Simulation summary

[r²SCAN] Nb₂TaMgO₃ (P4/mmm): formation enthalpy = -1.62 eV per atom